Q: What does r²SCAN+rVV10 give for Ca2NiRh in R3m?
A: The resistivity times mean free path along worst axis is 33.9 ×10⁻¹⁶ Ω m² and the spin polarisation of current is 12 %.

Q: What does r2SCAN give for CoPt3 in P-6m2?
A: The absorption of a small sphere in water (400 to 700 nm) is 12 μm²/μm³ and the absorption of a small sphere in water (700 to 1350 nm) is 2.8 μm²/μm³.